Simulation summary

Calculations on the isolated neutral Ba–Hg diatomic system (energies in the center-of-mass system, collision at zero impact parameter, lowest state found) with scalar-relativistic MP2 (remark: not checked against measurements) yield a r_min(E = 1 eV) of 2.766 Å, a r_min(E = 3 eV) of 2.369 Å, a r_min(E = 10 eV) of 1.957 Å, a r_min(E = 30 eV) of 1.628 Å, a r_min(E = 100 eV) of 1.308 Å and a r_min(E = 300 eV) of 1.048 Å.